DFT results

* α-Ge, Hg substitutional (Hg_Ge), at the measured lattice, charge 0, spin 1, about C3v symmetry, nucleus: Ge with 4 Ge at 2.43 to 2.46 Å, 3.99 Å from the atom with the most spin, mean of 3 alike: r2SCAN on HSE06 geometries (remark: the ground state is unsure; probably depends on the cell's size; sensitive to the k-mesh; the isotropic part lacks core polarization) a_iso(⁷³Ge) -1.28 MHz, b(⁷³Ge) (hyperfine tensor with A∥ = a + 2b) -0.48 MHz